HSE06+D3(BJ) run on C₁₆H₂₂Br₆F₂As₂Sn (P-1) finished: mean atomic volume = 13.5 Å³ per atom
PBEsol run on In₃Sc₂Ce (P4/mmm) finished: second-order elastic constant C33 = 100.9 GPa, second-order elastic constant C44 = 65.42 GPa, νH = 0.275, speed of sound (longitudinal, polycrystalline) = 4.083 km/s, transverse sound velocity vt of the polycrystalline aggregate = 2.273 km/s, Debye temperature derived from elastic moduli = 266.0 K
PBEsol run on Al₄Ga₂P₃As₃ (Pm), (001) biaxial strain, ε = -1.5% finished: harmonic mean of the directional hole effective masses = 0.256 m_0, elastic strain energy = 5.469 meV/atom, average of the two in-plane principal stresses (tension taken as positive) = -2.716 GPa
mBEEF run on InTi₃N (Pm-3m) finished: mean atomic volume = 14.5 Å³ per atom
PBEsol run on Co₄SrBaO₈ (P-3), -1.5% uniaxial strain parallel to [0001] finished: total magnetic moment per atom = 0.00 μB per atom
HSE06+D3 run on germanium(IV) fluoride (C2/c), (010) biaxial strain, ε = +2% finished: average electron effective mass = 0.74 m_0
PBEsol+DMFT run on Mn2FeIr2CoGa2 (P-4m2) finished: maximum PM-phase persistent d-shell moment = 3.269 μ_B, largest instantaneous d-shell magnetic moment = 3.492 μ_B
TM run on Ni₃Pt₄ (R3), non-spin-polarized (remark: doubtful: it includes the strain energy of another functional's geometry) finished: total energy relative to the FM-initialised calculation = 64.39 meV per Ni atom
HSE06 run on Ta₂WSe₆ (P-6m2) finished: calculated energy band gap = 0.00 eV
PET-OMat-S+D3(BJ) (machine-learned potential) run on Cs4Ca4AsPSb2 (Ama2) finished: Voigt–Reuss–Hill shear modulus = 9.74 GPa, Young's modulus (Voigt–Reuss–Hill average) = 25.03 GPa, maximum zone-centre phonon frequency ω_max of the modelled cell = 241.9 cm-1, E − E(I4mm ordering) = -3.706 meV/atom, νH = 0.286, speed of sound (longitudinal, polycrystalline) = 2.943 km/s
WC run on Ga₂PbSe₂Te₂ (Cccm) finished: calculated energy band gap = 1.00 eV
PBEsol run on Ni₃CoSi₄ (Pmc2₁), (001) in-plane biaxial strain of -4.5%, no out-of-plane cell relaxation finished: average DOS within approximately ±0.4 eV of the Fermi level = 0.260 states/eV per atom, elastic strain energy = 70.12 meV/atom, average of the two in-plane principal stresses (tension taken as positive) = -23.77 GPa
PBEsol run on HgNaS (C2/m) finished: mean atomic volume = 25.3 Å³ per atom
GFN1-xTB (tight binding) run on CdRh₇ (Fm-3m) finished: bulk elastic modulus = 181 GPa
r2SCAN run on Ba2AgTl4Al3 (P-4m2) finished: calculated density = 7.721 g cm⁻³, mean nearest-neighbour distance = 2.993 Å, lattice parameter a = 4.889 Å, lattice parameter c = 11.53 Å, mean radius of the first coordination shell around the thallium site = 2.858 Å
r2SCAN run on InRhRuTi (F-43m) finished: average DOS within approximately ±0.2 eV of the Fermi level = 0.138 states/eV per atom, Voigt–Reuss–Hill shear modulus = 98.34 GPa, Young's modulus (Voigt–Reuss–Hill average) = 254.4 GPa, second-order elastic constant C11 = 328.2 GPa, second-order elastic constant C12 = 143.6 GPa, second-order elastic constant C44 = 102.6 GPa
rSCAN run on FeSc₂BaO₆ (R-3) (remark: doubtful: it includes the strain energy of another functional's geometry) finished: heat of formation = -2.78 eV per atom
HSE06 run on Sc₄AsSe₃ (I4/mmm) finished: bulk elastic modulus = 89 GPa
r2SCAN run on Li₂Pt₂La₄In₇Mg (P1) finished: average DOS within approximately ±0.4 eV of the Fermi level = 0.594 states/eV per atom
r2SCAN run on SnAg₂MgTe₄ (Aem2) finished: E − E(I-4 ordering) = 6.020 meV/atom
PBEsol run on InPt₂Lu₂ (P4/mbm) (remark: without LO-TO splitting) finished: maximum zone-center phonon frequency (no LO-TO splitting) = 147 cm-1
HSE06 run on Zn₂Hg₂CdSe₅ (R3m), constrained to the CdHg₂Zn₂S₅ lattice finished: calculated energy band gap = 0.95 eV
WC run on In₃Rh₄Sc (Pmmm) (remark: doubtful: it includes the strain energy of another functional's geometry) finished: heat of formation = -0.61 eV per atom
r2SCANh run on LiH₃O₂ (C2/m), (001) biaxial strain, ε = -0.75% finished: calculated energy band gap = 6.53 eV